Calculated properties

amorphous Ga2O3, O atom (neighbours Ga at 1.88 Å (which has 4 O), Ga at 1.89 Å (4 O), Ga at 1.95 Å (5 O); 1.97 Å from the defect) at an O vacancy (charge +2; the missing O was bonded to 2 Ga; nearest metals Ga at 2.4 Å, Ga at 2.7 Å, Ga at 3.0 Å, Ga at 3.3 Å and Ga at 3.5 Å), 1 eV broadening, energy scale calibrated to ZnO's measured peak by r²SCAN with a full core hole (remark: such values missed their lab check; a learned potential made the glass) -> E_onset (O K-edge, σ = 0.25 Mb) 532.91 eV, centroid energy of the O K-edge absorption spectrum between 528 and 548 eV 539.01 eV, O K-edge NEXAFS peak position (1st of 4) 534.1 eV, energy of the 2nd of 4 peaks in the O K-edge XANES 537.4 eV, energy of the 3rd of 4 absorption maxima at the oxygen K edge 539.6 eV, E_peak (O K-edge XAS, peak 4 of 4) 543.4 eV
O interstitial in 1:4:1 (In:Ga:Zn) amorphous In-Ga-Zn oxide, at a site where it rests at charge 0 as a peroxide ion, with O bonded to Ga at 1.92 Å, Ga at 1.95 Å, and O bonded to Zn at 2.07 Å, In at 2.25 Å by HSE06 (remark: a learned potential made the glass; not checked against measurements, and a related check on crystals missed; the RPA puts such levels lower in energy; one site in one model) -> (2−/0) charge transition level below the CBM 1.37 eV
α-cristobalite SiO2(101) with 4.9 single silanols per nm², O atom (in a molecule with no bond to the surface; bonded to C; accepting 2 H bonds from O) of intact adsorbed acetone, coverage 0.61 per nm² by r²SCAN+rVV10 -> bond distance R(O–C) 1.23 Å, shortest HB length r_HB (H to acceptor, accepted from O–H) 1.77 Å, height above the topmost non-hydrogen atom of the adsorbate-free surface 0.9 Å
gas-phase dissociative ionization e⁻ + AlMe2(NEt2) → AlMe(NEt2) + CH3⁺ + 2 e⁻ by PBE0-D3(BJ)//ωB97X-D3(BJ) (remark: not checked against measurements) -> E_th (thermochemical, 0 K) 13.41 eV
clean monoclinic ZrO2(-111) substrate after N2 adsorption, coverage 0.75 per nm², intact by r²SCAN+rVV10 -> binding energy to the surface (negative if bound) -0.37 eV
regular C-C bond with added F near the interface of SiO2 on the polar faces of 4H-SiC (model 4), 1.1 Å into the 4H-SiC from interface 1, the Si face, (0001), of 4H-SiC against SiO2 by TASK (remark: one site in one model; a metastable level in HSE06; the passivant doesn't stay bonded at the defect; the defect moves or rebonds away from this site; the same calculation in HSE06 missed its lab check) -> thermodynamic transition level ε(+1/0) relative to the 4H-SiC valence band maximum 1.21 eV, thermodynamic transition level ε(0/-1) relative to the 4H-SiC valence band maximum 0.90 eV
methyl-terminated OSG (SiCOH) with Me/Si = 1.0 (Si22C22O33H66 cell), one N2 molecule, at one cell's lowest site, centred 1.13 Å from the nearest atom of the undisturbed glass, closest contact N to H 2.70 Å by PBE0-D3(BJ) on r²SCAN+rVV10 geometries (remark: not checked against measurements; the glass is a bond-switching model) -> insertion energy (from the gas phase, negative when bound) -0.20 eV
Cu_Pd in Pd(100) (site depth 3.9 Å) by r²SCAN+rVV10 on rescaled rev-vdW-DF2 geometries (remark: the same calculation in rev-vdW-DF2 missed its lab check on pure metals) -> substitution energy of Cu for Pd relative to bulk Cu and bulk Pd -0.27 eV
the gas-phase dissociative electron attachment e⁻ + W(O)H → WH + O⁻ by CCSD(T)//ωB97X-D3(BJ) (remark: not checked against measurements; some of this molecule's thresholds have a large triples correction) -> E_th (thermochemical, 0 K) 5.78 eV
free pair of neutral cesium and rhenium atoms, lowest electronic state found, head-on collision, by centre-of-mass energy by scalar-relativistic PBE0 (remark: not checked against measurements; lacks spin-orbit coupling, which matters here) -> minimum interatomic separation R_min in a collision at 1 eV 2.373 Å, minimum interatomic separation R_min in a collision at 3 eV 2.116 Å, minimum interatomic separation R_min in a collision at 10 eV 1.826 Å, minimum interatomic separation R_min in a collision at 30 eV 1.572 Å, minimum interatomic separation R_min in a collision at 100 eV 1.279 Å
AlN, Se incorporated on the N sublattice, in the growth that favours it most, with chemical potentials relative to the elements of -1.68 eV for Se and -3.26 eV for N by r²SCAN with HSE06 band edges (remark: not converged with the cell's size; not checked against measurements) -> formation energy (charge +1, Fermi level at VBM) -0.45 eV, formation energy ΔE_f with the Fermi level at the center of the bandgap 2.35 eV
aqueous oxidation of the Si-Si bond of SiH-Si across the dimer of a nine-atom cage cut from Si(100) and capped with H (a cluster model of silicon) by HO2⁻, 3 further explicit waters, etchant at 1 mol/L, multistep oxidation by ωB97M-V/SMD//B3LYP-D4 (remark: this method missed its lab check; the change with temperature is unreliable) -> Gibbs free energy barrier at 80 °C (largest rise from the reactants or any preceding minimum) 53.3 kJ/mol, log10 of the pseudo-first-order Eyring rate constant per bond in s⁻¹ at 80 °C and 1 mol/L etchant 5.0
organosilicate glass (SiCOH) with CH3/Si = 1/3 (Si30C10O55H30 model), reaction Si-O + HCl → Si-Cl + H-O of one molecule with one Si-O bond, at one 1.62 Å bond picked as typical, with the attacked Si bonded to 4 O, and the leaving O to 2 Si at an angle of 132° to the bond, in the product by r²SCAN+rVV10 (remark: the glass is a bond-switching model) -> Bader charge on Si at the site of attack 3.20 e, atoms-in-molecules (AIM) net charge of the leaving oxygen -1.47 e, Bader charge of the chlorine from the molecule -0.75 e, partial charge (Bader) on the transferred H 0.66 e
4H-SiC(0001), with one H on each top Si atom, reaction Si-H* + MoO2Cl2 → Si-MoO2Cl* + HCl (ligand exchange on a hydrogen-ended surface), 0.98 nm² cell by r²SCAN+rVV10 (remark: on the hexagonally stacked one of this polytype's two terraces; the saddle covers only part of the step) -> net Bader charge of the reacting Si atom at the saddle point 2.86 e, net Bader charge of the reacting H atom at the saddle point -0.56 e, net Bader charge of the reacting Mo atom at the saddle point 2.43 e, net Bader charge of the reacting Cl atom at the saddle point -0.50 e
ZnO, Pb incorporated on the Zn sublattice by HSE06 (remark: a further charge may be stable) -> most positive stable charge 2 e, minimum stable charge q_min 0.00 e
(111) surface of silicon with one H atop every top-layer Si atom, etch step (*Si)SiF3 → *SiF + SiF2(g) (SiF2 leaving), 1.15 nm² cell by HSE06-D3(BJ)//r²SCAN+rVV10 (remark: r2SCAN+rVV10 missed its lab check on barriers) -> kinetic barrier 2.29 eV, reverse barrier from the adsorbed products 0.23 eV, overall barrier including desorption (largest rise from any state to a later one) 2.41 eV